Simulation summary

With DFT (LDA), we obtain for a (110)-oriented tetragonal CuPt2Ti surface (space group P4/mmm) (6.8-Å-thick slab) a work function Φ of 5.18 eV. Calculations on a neutral vacant F site (site 2 of 3) in tetragonal chromium oxide trifluoride (CrOF3) (space group P41) (40 atoms per supercell) with hybrid DFT (HSE06) yield an average outward breathing displacement of the defect's nearest neighbours of -0.194 Å and a greatest distance moved by any host atom of 1.661 Å. Calculations on a neutral Se vacancy (site 1 of 2) in La4SSe5 (space group Immm) (30-atom cell) with DFT (r2SCAN) yield an average outward breathing displacement of the defect's nearest neighbours of 0.100 Å and a greatest distance moved by any host atom of 0.105 Å. Calculations on a neutral vacant Pd site (site 2 of 4) in tetragonal Nb2Pd9Sb (space group P4/mmm) (24 atoms per supercell) with hybrid DFT (HSE06) yield a DOS within ~0.4 eV of EF of 0.530 states/eV per atom. Calculations on orthorhombic MgSe2Zn (space group Pmn21) with hybrid DFT (HSE06) yield a calculated min. direct gap of 2.884 eV. With DFT (LDA), we obtain for a P atom occupying an As lattice site (next to 3 Al and 1 In) in triclinic Al4As3In2Sb3 (space group P1) (1-in-6 replacement) (remark: doubtful: it includes the strain energy of another functional's geometry) an energy of substitution of -0.03 eV. Calculations on a (10-10)-oriented hexagonal Nb2Ni3Si surface (space group P63/mmc) (8.3-Å-thick slab) with hybrid DFT (HSE06) yield a calculated Eg of 0.00 eV. Calculations on a (100)-oriented tetragonal CoCuNi surface (space group P4/nmm) (3.7-Å-thick slab) with r²SCAN+SOC yield a DOS within ~0.2 eV of EF of 0.770 states/eV per atom, a maximum site-projected spin moment of 2.060 Bohr magnetons and a maximum absolute local orbital moment of 0.098 Bohr magnetons. With AM05, we obtain for neutral interstitial Tl in trigonal thallium aluminum molybdate (TlAlMo2O8) (space group P-3m1) (36 atoms per supercell, pure elements as reference) (remark: doubtful: it includes the strain energy of another functional's geometry) a defect formation energy of 2.04 eV. With DFT (PBEsol), we obtain for cubic InPd (space group P213) (remark: doubtful) a DOS within ~0.2 eV of EF of 0.283 states/eV per atom. With DFT (r2SCAN), we obtain for the (010) surface of TiWB2 (space group Pmc21) (13.4 Å film) an average nearest-neighbour interatomic distance of 2.054 Å, a geometric slab thickness excluding atomic radii of 12.13 Å and a closest atom–atom distance of 1.756 Å. With DFT (LDA), we obtain for Sr4Au5Ge3 (space group Cm) a DOS within ~0.4 eV of EF of 0.346 states/eV per atom.